First-principles data

| Crystal | Symmetry | Theory | Remark | Conduction-band effective mass [m_e] |
|---|---|---|---|---|
| Ca2CrO3Br | P4/nmm | PBEsol+SOC | not the ground state | 0.64 |